Relaxed structures from a DFT study of interstitial Cr in HfZrO4 (P-1)

They can include metastable forms and reference structures, such as a clean host or a free molecule. Learned potentials proposed many of the starting structures, and made any amorphous part.

A periodic cell (CrHf12O48Zr12, charge +3, atomic moments summing to 2.7 μB), relaxed in r2SCAN with forces of up to 0.17 eV/Å left:
73
Lattice="-6.0065 5.1987 -5.2178 -6.0416 -5.2094 -5.2139 -3.3502 0.0228 10.493" pbc="T T T"
O -8.554 -0.854 -7.033
Zr -10.317 0.116 -6.694
Hf -7.425 -2.385 -6.354
O -9.049 1.783 -6.091
Hf -7.068 2.858 -6.059
O -10.914 -1.312 -5.286
O -6.36 -3.978 -5.187
O -11.342 1.264 -5.104
O -6.186 1.266 -5.099
O -8.083 -1.781 -4.411
O -8.048 3.442 -4.375
Hf -9.823 -2.83 -4.102
Hf -9.823 2.408 -4.108
Zr -12.028 -0.23 -3.671
Zr -6.934 -0.228 -3.685
O -8.623 0.86 -3.467
O -5.152 -1.484 -2.708
O -10.423 -1.362 -2.697
O -5.288 3.81 -2.663
O -5.866 -3.888 -2.517
O -5.769 1.302 -2.482
O -10.912 1.36 -2.485
O -2.442 -1.002 -1.817
O -7.546 -0.865 -1.793
O -12.711 -0.828 -1.736
O -7.611 4.32 -1.745
Zr -14.451 0.236 -1.518
Zr -9.338 0.205 -1.504
Zr -4.239 0.206 -1.486
Hf -6.442 -2.415 -1.053
Hf -6.448 2.78 -1.051
O -8.171 -3.443 -0.785
O -8.172 1.738 -0.783
O -3.058 1.721 -0.827
O -9.99 -1.27 -0.088
O -4.863 -1.278 -0.078
O -10.494 1.272 0.108
O -5.369 1.261 0.137
O -7.183 -1.723 0.847
O -7.178 3.444 0.847
O -12.289 -1.748 0.883
Hf -8.903 -2.777 1.103
Hf -8.913 2.44 1.089
Zr -11.116 -0.236 1.515
Zr -6.019 -0.196 1.547
Zr -0.888 -0.21 1.593
O -7.742 -4.311 1.807
O -12.924 0.942 1.829
O -2.629 0.854 1.811
O -7.875 0.868 1.877
O -4.452 -1.353 2.523
O -9.579 -1.283 2.54
Cr -12.219 2.527 2.636
O -9.454 3.906 2.589
O -10.065 -3.803 2.725
O -4.939 1.364 2.744
O -10.419 1.602 2.687
O -6.705 -0.832 3.547
Zr -3.329 0.239 3.726
Zr -8.38 0.198 3.768
Hf -5.532 2.831 4.149
Hf -5.531 -2.422 4.157
O -7.319 -3.398 4.425
O -7.281 1.796 4.463
O -9.17 -1.269 5.142
O -4.016 -1.263 5.162
O -4.44 1.309 5.339
O -8.98 3.998 5.27
Hf -8.279 -2.824 6.172
O -6.296 -1.81 6.154
Hf -7.926 2.384 6.418
Zr -5.026 -0.118 6.761
O -6.8 0.839 7.075

A periodic cell (CrHf12O48Zr12, charge +5, atomic moments summing to 0.9 μB), relaxed in r2SCAN with forces of up to 0.41 eV/Å left:
73
Lattice="-6.0065 5.1987 -5.2178 -6.0416 -5.2094 -5.2139 -3.3502 0.0228 10.493" pbc="T T T"
O -8.54 -0.783 -7.013
Zr -10.367 0.048 -6.7
Hf -7.449 -2.375 -6.352
O -9.192 1.907 -6.266
O -10.924 -1.33 -5.291
O -6.393 -3.977 -5.19
O -11.308 1.26 -5.111
O -6.211 1.278 -5.146
O -8.06 3.442 -4.462
O -8.091 -1.792 -4.419
Hf -5.03 -2.85 -4.271
Hf -9.828 -2.837 -4.107
Hf -9.849 2.44 -4.092
Zr -12.013 -0.227 -3.672
Zr -6.959 -0.217 -3.7
O -8.645 0.88 -3.518
O -5.24 -1.462 -2.709
O -10.425 -1.365 -2.707
O -5.292 3.803 -2.664
O -5.868 -3.91 -2.53
O -5.765 1.297 -2.505
O -10.911 1.367 -2.489
O -2.432 -1.087 -1.851
O -7.578 -0.864 -1.806
O -7.637 4.288 -1.774
O -12.685 -0.816 -1.723
Zr -9.34 0.186 -1.516
Zr -4.26 0.19 -1.494
Zr -14.396 0.273 -1.499
Hf -6.451 -2.405 -1.059
Hf -6.452 2.761 -1.07
O -3.073 1.715 -0.855
O -8.15 -3.471 -0.771
O -8.178 1.738 -0.79
O -9.981 -1.284 -0.093
O -4.864 -1.276 -0.08
O -10.488 1.257 0.114
O -5.386 1.253 0.127
O -7.179 -1.7 0.835
O -7.181 3.47 0.821
O -12.272 -1.768 0.912
Hf -8.877 -2.77 1.099
Hf -8.871 2.457 1.056
Zr -11.083 -0.28 1.489
Zr -6.02 -0.182 1.548
Zr -0.924 -0.215 1.597
O -2.644 0.848 1.816
O -12.891 0.983 1.838
O -7.697 -4.264 1.853
O -7.912 0.877 1.912
O -4.453 -1.355 2.524
O -9.579 -1.276 2.548
O -10.517 1.672 2.649
Cr -12.142 2.444 2.615
O -9.405 3.918 2.616
O -10.046 -3.8 2.731
O -4.946 1.358 2.746
O -6.672 -0.856 3.59
Zr -3.337 0.238 3.732
Zr -8.329 0.157 3.802
Hf -5.501 -2.466 4.14
Hf -5.527 2.822 4.145
Hf -10.302 2.962 4.436
O -7.289 -3.379 4.539
O -7.276 1.794 4.481
O -9.176 -1.275 5.153
O -4.077 -1.274 5.189
O -4.422 1.312 5.346
O -8.921 4.034 5.301
O -6.287 -1.875 6.337
Hf -7.904 2.357 6.424
Zr -4.97 -0.067 6.794
O -6.792 0.784 7.065

A periodic cell (CrHf12O48Zr12, charge +4, atomic moments summing to 1.8 μB), relaxed in r2SCAN with forces of up to 0.25 eV/Å left:
73
Lattice="-6.0065 5.1987 -5.2178 -6.0416 -5.2094 -5.2139 -3.3502 0.0228 10.493" pbc="T T T"
Zr -10.558 0.202 -6.868
O -8.508 -0.779 -6.785
O -9.064 1.663 -6.056
O -10.875 -1.231 -5.314
Cr -8.262 0.188 -5.283
O -6.622 1.017 -5.209
O -6.244 -3.987 -5.14
O -11.395 1.29 -5.118
O -8.038 -1.578 -4.441
O -8.11 3.374 -4.415
Hf -9.835 -2.793 -4.104
Hf -9.896 2.484 -4.091
Zr -12.039 -0.234 -3.664
O -8.707 0.719 -3.623
Zr -6.555 -0.355 -3.415
O -10.424 -1.364 -2.683
O -5.341 3.834 -2.73
O -5.942 -3.83 -2.551
O -5.146 -1.469 -2.581
O -5.785 1.335 -2.493
O -10.878 1.352 -2.484
O -7.587 -0.888 -1.759
O -7.594 4.352 -1.786
O -12.73 -0.907 -1.737
O -2.431 -0.839 -1.744
Zr -14.449 0.178 -1.482
Zr -9.391 0.158 -1.47
Zr -4.116 0.247 -1.426
Hf -6.483 2.799 -1.052
Hf -6.484 -2.426 -0.972
O -8.176 1.721 -0.861
O -8.207 -3.458 -0.754
O -2.976 1.815 -0.793
O -10.039 -1.283 -0.066
O -4.877 -1.261 -0.039
O -10.469 1.252 0.131
O -5.31 1.315 0.129
O -7.164 3.433 0.821
O -7.216 -1.743 0.874
O -12.288 -1.778 0.973
Hf -8.936 -2.834 1.137
Hf -8.907 2.402 1.097
Zr -0.976 -0.258 1.471
Zr -11.105 -0.152 1.545
Zr -6.016 -0.184 1.548
O -7.742 -4.342 1.835
O -7.762 0.86 1.818
O -2.641 0.893 1.771
O -12.909 0.789 1.862
O -4.435 -1.332 2.541
O -9.522 3.848 2.526
O -9.63 -1.355 2.587
O -10.062 1.371 2.734
O -10.039 -3.867 2.757
O -4.94 1.374 2.756
O -6.717 -0.866 3.478
Zr -8.426 0.169 3.702
Zr -3.336 0.227 3.74
Hf -10.636 2.881 4.117
Hf -10.577 -2.486 4.207
Hf -5.543 -2.392 4.171
Hf -5.555 2.781 4.184
O -7.25 -3.492 4.453
O -7.395 1.754 4.52
O -3.971 -1.279 5.133
O -9.017 -1.326 5.231
O -9.121 3.843 5.165
O -4.486 1.277 5.368
O -6.249 -1.799 6.102
Hf -7.965 -2.852 6.319
Hf -7.916 2.447 6.392
Zr -5.111 -0.218 6.755
O -6.887 0.823 7.078

A periodic cell (CrHf12O48Zr12, charge +3, atomic moments summing to 2.7 μB), relaxed in r2SCAN with forces of up to 0.18 eV/Å left:
73
Lattice="-6.0065 5.1987 -5.2178 -6.0416 -5.2094 -5.2139 -3.3502 0.0228 10.493" pbc="T T T"
O -8.561 -0.892 -6.968
Zr -10.279 0.232 -6.714
Hf -7.394 -2.429 -6.27
Hf -7.343 2.772 -6.266
O -9.084 1.764 -6.01
O -10.961 -1.27 -5.282
O -6.316 -3.941 -5.082
O -11.391 1.304 -5.098
O -6.253 1.267 -5.105
O -8.127 -1.764 -4.376
O -8.098 3.484 -4.377
Hf -9.868 -2.765 -4.128
Hf -9.816 2.431 -4.118
Zr -6.935 -0.232 -3.674
Zr -11.978 -0.122 -3.683
O -8.65 0.896 -3.419
O -5.32 -1.359 -2.698
O -5.368 3.85 -2.696
O -10.395 -1.293 -2.641
O -5.887 -3.84 -2.475
O -10.974 1.406 -2.502
O -5.803 1.357 -2.487
O -2.404 -0.864 -1.816
O -12.727 -0.956 -1.745
O -7.616 -0.83 -1.745
O -7.617 4.367 -1.678
Zr -9.361 0.234 -1.531
Zr -4.236 0.201 -1.505
Zr -14.534 0.224 -1.423
Hf -6.475 -2.372 -1.065
Hf -6.436 2.779 -1.066
O -8.218 -3.414 -0.752
Hf -11.374 -2.331 -0.807
O -3.072 1.731 -0.791
O -8.223 1.795 -0.802
O -4.891 -1.261 -0.089
O -9.932 -1.214 0.04
O -10.625 1.241 0.071
O -5.394 1.273 0.099
O -12.343 -1.758 0.901
O -7.195 -1.732 0.883
Hf -9.184 2.361 0.929
O -7.197 3.401 0.916
Hf -8.871 -2.821 1.194
Zr -6.029 -0.21 1.523
Zr -0.925 -0.191 1.543
Zr -11.195 -0.205 1.64
O -7.843 0.957 1.834
O -7.744 -4.364 1.855
O -12.941 0.857 1.856
O -2.785 0.876 1.877
O -4.49 -1.27 2.541
O -9.587 -1.381 2.61
Cr -7.223 2.593 2.649
O -9.264 3.655 2.611
O -5.351 1.633 2.673
O -10.063 -3.899 2.785
O -10.155 1.321 2.753
O -6.808 -0.813 3.468
Zr -8.579 0.143 3.792
Zr -3.281 0.201 3.766
Hf -5.682 -2.354 4.133
O -7.358 -3.449 4.442
O -7.326 1.828 4.401
O -9.169 -1.284 5.204
O -4.072 -1.264 5.152
O -9.125 3.954 5.211
O -4.441 1.294 5.379
O -6.333 -1.763 6.081
Hf -8.077 -2.804 6.387
Hf -8.08 2.441 6.381
Zr -5.208 -0.184 6.787
O -6.884 0.872 7.005

A periodic cell (CrHf12O48Zr12, charge +2, atomic moments summing to 3.4 μB), relaxed in r2SCAN with forces of up to 0.17 eV/Å left:
73
Lattice="-6.0065 5.1987 -5.2178 -6.0416 -5.2094 -5.2139 -3.3502 0.0228 10.493" pbc="T T T"
O -8.487 -0.91 -7.022
Zr -10.229 0.156 -6.749
Hf -7.326 -2.426 -6.306
Hf -7.32 2.775 -6.316
O -9.048 1.707 -6.057
O -10.926 -1.33 -5.341
O -6.261 -3.968 -5.107
O -11.375 1.228 -5.14
O -6.237 1.231 -5.113
O -8.071 -1.762 -4.388
O -8.062 3.416 -4.423
Hf -9.79 2.369 -4.187
Hf -9.769 -2.84 -4.14
Zr -12.113 -0.27 -3.753
Zr -6.879 -0.236 -3.696
Zr -6.875 4.934 -3.714
O -8.66 0.839 -3.442
O -10.493 -1.379 -2.759
O -5.352 -1.4 -2.698
O -5.288 3.792 -2.735
O -11.054 1.388 -2.57
O -5.817 -3.901 -2.508
O -5.82 1.304 -2.478
O -12.722 -0.865 -1.762
O -2.487 -0.903 -1.792
O -7.577 4.272 -1.762
O -7.68 -0.906 -1.706
Zr -9.617 0.215 -1.717
Zr -14.483 0.194 -1.455
Zr -4.2 0.191 -1.507
Hf -6.397 -2.485 -1.09
Hf -6.415 2.766 -1.082
O -8.138 -3.485 -0.752
O -8.165 1.597 -0.763
O -3.012 1.724 -0.809
O -9.962 -1.258 -0.102
O -4.86 -1.314 -0.073
Cr -7.861 -0.156 0.102
O -10.523 1.27 0.09
O -5.306 1.246 0.151
O -12.306 -1.786 0.845
O -7.22 3.391 0.813
O -7.17 -1.766 0.882
Hf -8.976 2.419 1.119
Hf -8.96 -2.883 1.151
Zr -11.151 -0.236 1.55
Zr -5.762 -0.217 1.676
O -7.805 -4.391 1.798
O -12.88 0.832 1.815
O -7.711 0.804 1.774
O -2.607 0.829 1.814
O -9.528 -1.373 2.527
O -9.547 3.836 2.548
O -4.324 -1.408 2.567
O -10.013 1.336 2.734
O -10.069 -3.863 2.776
O -4.858 1.342 2.783
O -6.671 -0.839 3.487
Zr -8.458 0.182 3.755
Zr -3.253 0.2 3.774
Hf -5.589 -2.396 4.196
Hf -5.566 2.795 4.178
O -7.314 -3.447 4.434
O -7.278 1.743 4.41
O -9.091 3.905 5.149
O -9.108 -1.285 5.162
O -3.981 -1.295 5.167
O -4.448 1.271 5.372
O -6.314 -1.764 6.086
Hf -8.014 2.378 6.341
Hf -8.04 -2.834 6.352
Zr -5.137 -0.225 6.785
O -6.87 0.854 7.056

A periodic cell (CrHf12O48Zr12, charge +1, atomic moments summing to 2.6 μB), relaxed in r2SCAN with forces of up to 0.16 eV/Å left:
73
Lattice="-6.0065 5.1987 -5.2178 -6.0416 -5.2094 -5.2139 -3.3502 0.0228 10.493" pbc="T T T"
O -8.511 -0.865 -7.011
Zr -10.249 0.218 -6.714
Hf -7.381 -2.408 -6.294
Hf -7.337 2.801 -6.282
O -9.073 1.754 -6.026
O -10.906 -1.286 -5.316
O -6.261 -3.946 -5.095
O -11.38 1.273 -5.085
O -6.276 1.28 -5.131
O -8.109 -1.765 -4.399
O -8.079 3.449 -4.381
Hf -9.832 -2.822 -4.118
Hf -9.805 2.382 -4.118
Zr -12.034 -0.229 -3.685
Zr -6.915 -0.229 -3.71
O -8.639 0.858 -3.428
O -10.443 -1.368 -2.705
O -5.301 -1.353 -2.73
O -5.312 3.854 -2.706
O -5.835 -3.841 -2.479
O -10.93 1.345 -2.481
O -5.789 1.355 -2.507
O -7.601 -0.87 -1.777
O -2.457 -0.854 -1.762
O -7.603 4.342 -1.758
O -12.719 -0.855 -1.733
Zr -9.336 0.21 -1.503
Zr -4.232 0.2 -1.506
Zr -14.436 0.228 -1.428
Hf -6.447 -2.389 -1.064
Hf -6.44 2.815 -1.069
O -8.17 -3.444 -0.784
O -8.164 1.748 -0.804
O -3.052 1.737 -0.821
O -10.018 -1.266 -0.087
O -4.875 -1.269 -0.095
O -10.49 1.277 0.116
O -5.361 1.269 0.125
O -12.361 -1.752 0.847
O -7.169 3.443 0.839
O -7.183 -1.74 0.854
Hf -8.897 -2.803 1.112
Hf -8.906 2.395 1.096
Zr -11.198 -0.215 1.522
Zr -6.007 -0.201 1.536
Zr -0.9 -0.212 1.533
O -7.768 -4.346 1.828
O -12.916 0.866 1.825
O -7.779 0.85 1.794
O -2.634 0.869 1.81
O -9.609 -1.358 2.502
O -4.446 -1.356 2.537
O -9.441 3.813 2.597
O -10.151 1.407 2.709
O -10.02 -3.831 2.809
O -4.936 1.352 2.761
O -6.754 -0.861 3.503
Zr -8.653 0.206 3.615
Zr -3.321 0.23 3.742
Hf -5.511 -2.438 4.165
Hf -5.516 2.84 4.16
O -7.274 1.742 4.437
O -7.267 -3.436 4.465
O -9.165 -1.292 5.147
O -3.959 -1.284 5.161
O -9.102 3.942 5.189
Cr -6.788 0.011 5.262
O -4.422 1.311 5.379
O -6.311 -1.721 6.087
Hf -8.071 -2.817 6.364
Hf -8.075 2.459 6.36
Zr -4.934 -0.186 6.911
O -6.83 0.883 7.021

A periodic cell (CrHf12O48Zr12, charge -2, atomic moments summing to 1.8 μB), relaxed in r2SCAN with forces of up to 0.29 eV/Å left:
73
Lattice="-6.0065 5.1987 -5.2178 -6.0416 -5.2094 -5.2139 -3.3502 0.0228 10.493" pbc="T T T"
O -8.499 -0.866 -7.024
Zr -10.231 0.228 -6.779
Hf -7.347 -2.38 -6.315
Hf -7.341 2.821 -6.313
O -9.058 1.745 -6.041
O -10.894 -1.27 -5.345
O -11.382 1.253 -5.155
O -6.288 -3.928 -5.113
O -6.241 1.3 -5.104
O -8.095 -1.734 -4.398
O -8.089 3.469 -4.412
Hf -9.846 2.394 -4.151
Hf -9.82 -2.797 -4.132
Zr -12.064 -0.247 -3.73
Zr -6.921 -0.192 -3.694
O -8.655 0.89 -3.46
O -10.485 -1.344 -2.731
O -5.35 -1.333 -2.727
O -5.299 3.858 -2.749
O -11.054 1.402 -2.577
O -5.845 -3.818 -2.511
O -5.832 1.367 -2.496
O -12.76 -0.857 -1.761
O -2.529 -0.883 -1.805
O -7.569 4.406 -1.781
O -7.662 -0.858 -1.722
Zr -14.5 0.206 -1.484
Zr -4.244 0.241 -1.514
Zr -9.453 0.271 -1.55
Hf -6.476 -2.385 -1.067
Hf -6.463 2.833 -1.08
O -8.228 1.882 -0.905
O -8.205 -3.458 -0.792
O -3.016 1.754 -0.823
O -9.952 -1.324 -0.084
O -4.857 -1.282 -0.134
O -10.743 1.397 0.03
O -5.306 1.327 0.095
Cr -8.342 -0.334 0.689
O -12.315 -1.721 0.835
O -7.205 3.454 0.792
O -7.108 -1.95 0.954
Hf -9.009 2.328 1.006
Hf -8.954 -2.923 1.129
Zr -5.935 -0.18 1.549
Zr -0.896 -0.208 1.508
Zr -11.047 -0.15 1.523
O -7.835 -4.463 1.788
O -12.889 0.937 1.817
O -2.627 0.876 1.773
O -7.622 1.056 1.866
O -4.341 -1.379 2.539
O -9.599 3.834 2.528
O -9.527 -1.411 2.566
O -10.101 -3.867 2.773
O -10.084 1.38 2.796
O -4.872 1.407 2.757
O -6.718 -0.766 3.467
Zr -3.353 0.217 3.712
Zr -8.466 0.27 3.726
Hf -5.614 -2.352 4.097
Hf -5.54 2.848 4.176
O -7.393 -3.379 4.372
O -7.27 1.785 4.458
O -4.037 -1.244 5.127
O -9.114 3.951 5.144
O -9.15 -1.222 5.161
O -4.508 1.258 5.348
O -6.38 -1.681 6.032
Hf -8.063 -2.782 6.33
Hf -7.992 2.428 6.34
Zr -5.146 -0.231 6.763
O -6.866 0.91 7.066

A periodic cell (CrHf12O48Zr12, charge -2, atomic moments summing to 1.8 μB), relaxed in r2SCAN with forces of up to 0.29 eV/Å left:
73
Lattice="-6.0065 5.1987 -5.2178 -6.0416 -5.2094 -5.2139 -3.3502 0.0228 10.493" pbc="T T T"
O -8.505 -0.886 -6.986
Zr -10.272 0.217 -6.734
Hf -7.347 -2.406 -6.287
Hf -7.331 2.791 -6.273
O -9.063 1.736 -6.05
O -10.819 -1.27 -5.272
O -11.446 1.245 -5.165
O -6.259 -3.959 -5.101
O -6.244 1.267 -5.084
O -8.047 -1.819 -4.372
O -8.125 3.458 -4.375
Hf -9.871 2.342 -4.162
Hf -9.817 -2.805 -4.091
Zr -12.059 -0.23 -3.704
Zr -6.917 -0.231 -3.676
O -8.699 0.742 -3.542
O -10.466 -1.363 -2.678
O -5.288 -1.361 -2.722
O -5.246 3.848 -2.709
O -11.209 1.299 -2.569
O -5.823 -3.818 -2.519
O -5.738 1.336 -2.479
Cr -8.787 3 -1.887
O -12.789 -0.892 -1.752
O -2.468 -0.883 -1.78
O -7.604 -0.817 -1.78
Zr -9.435 0.323 -1.579
O -7.449 4.539 -1.591
Zr -14.493 0.225 -1.461
Zr -4.203 0.203 -1.5
Hf -6.48 -2.349 -1.085
Hf -6.334 2.803 -1.027
O -8.224 -3.317 -0.792
O -3.027 1.744 -0.805
O -8.018 1.64 -0.714
O -4.899 -1.28 -0.106
O -10.055 -1.239 -0.049
O -10.497 1.293 0.214
O -5.296 1.263 0.153
O -12.358 -1.725 0.872
O -7.199 -1.738 0.855
O -7.158 3.389 0.872
Hf -8.927 -2.781 1.118
Hf -8.893 2.365 1.16
Zr -11.136 -0.22 1.58
Zr -5.983 -0.226 1.58
Zr -0.881 -0.23 1.564
O -7.854 -4.382 1.78
O -12.87 0.88 1.849
O -2.627 0.861 1.813
O -7.742 0.85 1.859
O -4.381 -1.323 2.525
O -9.547 -1.353 2.559
O -9.537 3.823 2.57
O -4.977 1.412 2.739
O -10.085 -3.839 2.794
O -10.035 1.348 2.809
O -6.701 -0.875 3.482
Zr -3.345 0.329 3.743
Zr -8.432 0.213 3.772
Hf -5.487 -2.435 4.166
Hf -5.542 2.855 4.18
O -7.284 -3.483 4.462
O -7.269 1.75 4.476
O -9.113 -1.275 5.165
O -3.952 -1.246 5.182
O -9.117 3.921 5.185
O -4.485 1.315 5.393
O -6.296 -1.737 6.079
Hf -8.023 -2.807 6.346
Hf -8.014 2.393 6.372
Zr -5.104 -0.218 6.779
O -6.829 0.878 7.059

A periodic cell (CrHf12O48Zr12, charge -4), relaxed in r2SCAN with forces of up to 0.27 eV/Å left:
73
Lattice="-6.0065 5.1987 -5.2178 -6.0416 -5.2094 -5.2139 -3.3502 0.0228 10.493" pbc="T T T"
O -8.509 -0.946 -7.068
Zr -10.055 0.485 -7.007
Hf -7.343 -2.417 -6.325
Hf -7.492 2.744 -6.332
O -8.883 1.475 -5.638
O -10.924 -1.275 -5.27
O -6.375 -3.956 -5.148
O -11.376 1.338 -5.101
O -6.223 1.254 -5.091
O -8.115 -1.719 -4.393
O -8.157 3.497 -4.363
Hf -9.839 -2.776 -4.13
Hf -4.8 -2.812 -4.148
Hf -9.828 2.361 -4.057
Zr -12.006 -0.211 -3.695
Zr -6.947 -0.191 -3.679
O -8.613 0.939 -3.222
O -10.426 -1.34 -2.688
O -5.413 -1.295 -2.709
O -5.317 3.832 -2.713
O -5.936 -3.834 -2.538
O -10.966 1.37 -2.462
O -5.843 1.383 -2.463
O -7.639 4.319 -1.783
O -7.659 -0.883 -1.731
O -12.674 -0.824 -1.698
O -2.429 -0.692 -1.603
Zr -4.23 0.244 -1.51
Zr -14.478 0.205 -1.412
Zr -9.358 0.251 -1.408
Hf -6.446 -2.39 -1.07
Hf -6.413 2.882 -1.046
O -8.154 -3.487 -0.775
O -3.089 1.821 -0.817
O -8.133 1.743 -0.715
O -9.982 -1.335 -0.091
O -4.876 -1.277 -0.106
O -10.532 1.286 0.148
O -5.364 1.282 0.135
O -7.211 -1.734 0.834
O -7.205 3.535 0.834
O -12.307 -1.916 0.852
Hf -8.935 -2.87 1.13
Hf -8.977 2.46 1.14
O -13.112 0.591 1.364
Zr -6.047 -0.204 1.53
Zr -0.877 -0.249 1.505
Zr -11.135 -0.354 1.566
O -7.725 -4.315 1.831
O -7.742 0.906 1.826
O -2.639 0.897 1.798
Cr -11.675 2.005 1.814
O -4.462 -1.325 2.521
O -9.446 -1.412 2.569
O -9.288 3.948 2.599
O -10.057 1.325 2.741
O -4.937 1.379 2.739
O -10.069 -3.846 2.757
O -6.727 -0.803 3.453
Zr -8.498 0.246 3.721
Zr -3.35 0.236 3.719
Hf -5.618 -2.355 4.165
Hf -5.552 2.793 4.181
O -7.387 -3.321 4.337
O -7.283 1.75 4.427
O -3.989 -1.284 5.083
O -9.197 -1.243 5.152
O -9.122 3.914 5.195
O -4.429 1.232 5.354
O -6.466 -1.674 6.002
Hf -8.036 2.38 6.363
Zr -5.075 -0.38 6.906
O -6.902 0.82 7.073

A periodic cell (CrHf12O48Zr12, atomic moments summing to 1.8 μB), relaxed in r2SCAN with forces of up to 0.10 eV/Å left:
73
Lattice="-6.0065 5.1987 -5.2178 -6.0416 -5.2094 -5.2139 -3.3502 0.0228 10.493" pbc="T T T"
O -8.515 -0.866 -7.01
Zr -10.253 0.212 -6.718
Hf -7.382 -2.407 -6.301
Hf -7.34 2.803 -6.295
O -9.092 1.759 -6.032
O -10.898 -1.284 -5.316
O -6.269 -3.954 -5.091
O -11.387 1.273 -5.085
O -6.345 1.302 -5.147
O -8.111 -1.762 -4.398
O -8.098 3.461 -4.389
Hf -9.825 -2.826 -4.111
Hf -9.812 2.386 -4.116
Zr -12.032 -0.223 -3.682
Zr -6.902 -0.225 -3.717
O -8.637 0.869 -3.429
O -10.44 -1.363 -2.703
O -5.293 -1.358 -2.73
O -5.315 3.831 -2.708
O -5.838 -3.847 -2.48
O -5.793 1.332 -2.514
O -10.927 1.367 -2.479
O -7.605 -0.871 -1.785
O -2.468 -0.859 -1.773
O -7.606 4.329 -1.757
O -12.715 -0.846 -1.735
Zr -9.34 0.228 -1.504
Zr -4.22 0.203 -1.51
Zr -14.444 0.224 -1.426
Hf -6.454 -2.385 -1.072
Hf -6.43 2.812 -1.071
O -8.169 -3.448 -0.784
O -8.145 1.736 -0.797
O -3.048 1.735 -0.807
O -10.008 -1.257 -0.091
O -4.882 -1.271 -0.094
O -10.482 1.276 0.119
O -5.355 1.27 0.125
O -12.362 -1.742 0.833
O -7.189 -1.737 0.838
O -7.15 3.437 0.846
Hf -8.897 -2.804 1.119
Hf -8.901 2.393 1.109
Zr -11.189 -0.214 1.52
Zr -6.017 -0.205 1.54
Zr -0.896 -0.229 1.536
O -7.764 -4.346 1.827
O -12.919 0.858 1.828
O -7.769 0.856 1.805
O -2.631 0.87 1.817
O -9.619 -1.359 2.497
O -4.443 -1.333 2.546
O -9.443 3.812 2.603
O -10.15 1.407 2.704
O -10.01 -3.83 2.814
O -4.944 1.357 2.761
O -6.816 -0.907 3.467
Zr -8.634 0.203 3.643
Zr -3.334 0.224 3.748
Hf -5.52 -2.381 4.194
Hf -5.513 2.849 4.162
O -7.279 1.76 4.423
O -7.266 -3.446 4.477
O -9.176 -1.317 5.144
O -3.892 -1.303 5.179
O -9.111 3.944 5.188
Cr -6.787 0.013 5.259
O -4.413 1.336 5.381
O -6.308 -1.735 6.098
Hf -8.065 2.401 6.33
Hf -8.072 -2.826 6.361
Zr -4.952 -0.183 6.885
O -6.768 0.928 7.056

A periodic cell (CrHf12O48Zr12, atomic moments summing to 3.3 μB), relaxed in r2SCAN with forces of up to 0.15 eV/Å left:
73
Lattice="-6.0065 5.1987 -5.2178 -6.0416 -5.2094 -5.2139 -3.3502 0.0228 10.493" pbc="T T T"
O -8.51 -0.861 -7.006
Zr -10.246 0.219 -6.72
Hf -7.382 -2.411 -6.3
Hf -7.323 2.797 -6.29
O -9.08 1.759 -6.029
O -10.905 -1.284 -5.318
O -6.269 -3.954 -5.092
O -11.38 1.272 -5.083
O -6.314 1.292 -5.127
O -8.121 -1.762 -4.398
O -8.088 3.458 -4.385
Hf -9.832 -2.822 -4.119
Hf -9.803 2.383 -4.119
Zr -12.039 -0.231 -3.681
Zr -6.896 -0.232 -3.717
O -8.636 0.861 -3.43
O -10.44 -1.366 -2.706
O -5.286 -1.362 -2.727
O -5.314 3.847 -2.703
O -5.839 -3.845 -2.477
O -10.929 1.35 -2.484
O -5.788 1.354 -2.508
O -7.598 -0.872 -1.784
O -2.45 -0.855 -1.767
O -7.606 4.337 -1.756
O -12.706 -0.839 -1.725
Zr -9.333 0.216 -1.508
Zr -4.223 0.193 -1.512
Zr -14.454 0.22 -1.432
Hf -6.447 -2.389 -1.064
Hf -6.44 2.814 -1.067
O -8.158 -3.448 -0.784
O -8.155 1.74 -0.802
O -3.052 1.734 -0.818
O -10.009 -1.256 -0.09
O -4.875 -1.27 -0.093
O -10.489 1.28 0.105
O -5.361 1.269 0.124
O -7.184 -1.736 0.849
O -7.162 3.438 0.843
O -12.353 -1.756 0.858
Hf -8.896 -2.799 1.118
Hf -8.919 2.4 1.105
Zr -11.18 -0.209 1.525
Zr -6.014 -0.194 1.543
Zr -0.904 -0.217 1.54
O -7.769 -4.35 1.823
O -12.928 0.85 1.817
O -7.787 0.853 1.798
O -2.639 0.871 1.815
O -9.616 -1.371 2.502
O -4.447 -1.355 2.539
O -9.4 3.802 2.613
O -10.192 1.418 2.694
O -10.012 -3.817 2.81
O -4.951 1.361 2.758
O -6.76 -0.859 3.503
Zr -8.662 0.213 3.625
Zr -3.341 0.232 3.748
Hf -5.516 -2.427 4.169
Hf -5.517 2.843 4.168
O -7.264 1.755 4.445
O -7.275 -3.431 4.452
O -9.193 -1.311 5.143
O -3.92 -1.294 5.158
O -9.104 3.94 5.202
Cr -6.789 0.011 5.261
O -4.394 1.333 5.381
O -6.321 -1.734 6.079
Hf -8.069 -2.821 6.356
Hf -8.069 2.449 6.356
Zr -4.923 -0.193 6.9
O -6.825 0.879 7.02
